* AlN, vacancy-lithium pair (V_N–Li_Al), charge 0, spin 1/2, about Cs symmetry, nucleus: N with 4 Al at 1.85 to 1.91 Å, 1.85 Å from the atom with the most spin, mean of 2 alike, the higher in isotropic coupling's size of 2 such: DFT-HSE06 isotropic part of the nitrogen-14 hyperfine tensor 6.37 MHz, nitrogen-14 anisotropic hyperfine parameter (A∥ − a)/2 1.57 MHz, CQ(¹⁴N) 0.33 MHz, ηQ 0.50, site spin magnetisation (Voronoi-cell integration) 0.031 electrons, site-projected net spin of s character (PAW sphere) 0.002 electrons
* GaN, beryllium-on-gallium substitution (Be_Ga), charge 0, spin 1/2, about C3v symmetry, nucleus: N with 3 Ga at 1.94 Å, with the most spin: DD-PBE0 on HSE06 geometries isotropic part of the nitrogen-14 hyperfine tensor 27.4 MHz, nitrogen-14 anisotropic hyperfine parameter (A∥ − a)/2 35.5 MHz, CQ(¹⁴N) 4.30 MHz, site spin magnetisation (Voronoi-cell integration) 0.766 electrons
* BN (space group F4̄3m), vacancy-silicon pair (V_B–Si_B), charge -1, spin 1/2, about Cs symmetry, nucleus: N with 3 B at 1.52 Å, with the most spin: DFT-HSE06 isotropic part of the nitrogen-14 hyperfine tensor 55.8 MHz, nitrogen-14 anisotropic hyperfine parameter (A∥ − a)/2 38.0 MHz, CQ(¹⁴N) 2.92 MHz, ηQ 0.01, site spin magnetisation (Voronoi-cell integration) 0.713 electrons, site-projected net spin of s character (PAW sphere) 0.029 electrons
* Si₂N₂O (space group Cmc2₁), oxygen-boron pair (O_N–B_Si), charge -1, spin 1/2, about C1 symmetry, nucleus: N with 1 B at 1.54 Å and 2 Si at 1.69 to 1.71 Å, 1.54 Å from the atom with the most spin: DD-PBE0 on HSE06 geometries (remark: this charge is never the stable one) isotropic part of the nitrogen-14 hyperfine tensor 51.0 MHz, nitrogen-14 anisotropic hyperfine parameter (A∥ − a)/2 2.32 MHz, CQ(¹⁴N) -2.19 MHz, site spin magnetisation (Voronoi-cell integration) 0.062 electrons
* HfSiO4 (space group I41/amd), F on O's site next to N on O's site, charge -1, spin 1/2, about Cs symmetry, nucleus: N with 1 Si at 1.63 Å and 2 Hf at 2.06 to 2.08 Å, part of the defect, 1.63 Å from the atom with the most spin: DD-PBE0 on HSE06 geometries (remark: this charge is never the stable one) isotropic part of the nitrogen-14 hyperfine tensor 21.1 MHz, nitrogen-14 anisotropic hyperfine parameter (A∥ − a)/2 3.80 MHz, CQ(¹⁴N) 0.53 MHz, site spin magnetisation (Voronoi-cell integration) 0.066 electrons
* β-Si₃N₄ (space group P6₃/m), silicon-aluminum pair (Si_N–Al_Si), charge +1, spin 1/2, on the N site with 3 Si at a mean 1.73 Å, about C1 symmetry, nucleus: N with 2 Si at 1.70 to 1.71 Å and 1 Al at 1.78 Å, 2.94 Å from the atom with the most spin: DFT-HSE06 (remark: this charge is never the stable one) isotropic part of the nitrogen-14 hyperfine tensor 23.4 MHz, nitrogen-14 anisotropic hyperfine parameter (A∥ − a)/2 4.12 MHz, site spin magnetisation (Voronoi-cell integration) 0.082 electrons, site-projected net spin of s character (PAW sphere) 0.009 electrons, spin-up minus spin-down p occupation in the atom's PAW sphere 0.053 electrons
* monoclinic HfO₂ (space group P2₁/c), nitrogen-zirconium pair (Nᵢ–Zr_Hf), charge 0, spin 1/2, about C1 symmetry, nucleus: N with 1 O at 1.38 Å, 2 Hf at 2.18 to 2.21 Å and 1 Zr at 2.73 Å, part of the defect and with the most spin: DFT-HSE06 (remark: this charge is never the stable one) isotropic part of the nitrogen-14 hyperfine tensor 24.0 MHz, nitrogen-14 anisotropic hyperfine parameter (A∥ − a)/2 37.4 MHz, CQ(¹⁴N) -6.24 MHz, ηQ 0.64, site spin magnetisation (Voronoi-cell integration) 0.698 electrons, site-projected net spin of s character (PAW sphere) 0.017 electrons
* 4H-SiC, nitrogen-chlorine pair (N_C–Cl_C), 4H polytype, charge -1, spin 1/2, on the hexagonal site of C and the hexagonal site of C, about C1 symmetry, nucleus: N with 3 Si at 1.75 to 1.78 Å, part of the defect, 3.54 Å from the atom with the most spin: PBEsol on HSE06 geometries isotropic part of the nitrogen-14 hyperfine tensor 1.57 MHz, nitrogen-14 anisotropic hyperfine parameter (A∥ − a)/2 0.09 MHz, CQ(¹⁴N) -1.91 MHz, site spin magnetisation (Voronoi-cell integration) 0.003 electrons
* zinc-blende InP (space group F-43m), N on P's site next to a vacancy of In, charge -2, spin 1/2, about Cs symmetry, nucleus: N with 3 In at 2.11 to 2.12 Å, part of the defect, 4.65 Å from the atom with the most spin: r2SCAN on HSE06 geometries (remark: in a test radical the isotropic part was over 25% off the all-electron value) isotropic part of the nitrogen-14 hyperfine tensor 0.62 MHz, nitrogen-14 anisotropic hyperfine parameter (A∥ − a)/2 0.47 MHz
* monoclinic ZrO₂ (space group P2₁/c), nitrogen-nitrogen pair (N_O–N_O), charge +2, spin 1, on the O site with 3 Zr at a mean 2.09 Å and the O site with 3 Zr at a mean 2.09 Å, about C1 symmetry, nucleus: N with 1 N at 1.26 Å and 3 Zr at 2.29 to 2.38 Å, part of the defect, 1.26 Å from the atom with the most spin: r2SCAN on HSE06 geometries (remark: the ground state is unsure; in a test radical the isotropic part was over 25% off the all-electron value) isotropic part of the nitrogen-14 hyperfine tensor 17.8 MHz, nitrogen-14 anisotropic hyperfine parameter (A∥ − a)/2 -9.50 MHz